Computed values

Crystal  Method  Remark  Energy of substitutional Fe relative to the lowest-energy Fe configuration there [eV]  Energy of the Fe interstitial/interstitialcy relative to the lowest-energy Fe configuration there [eV]
Fe diffusion along the Σ7 (321)[-111] symmetric tilt grain boundary in fcc Al  r²SCAN  this method missed its lab check  0.32  0.00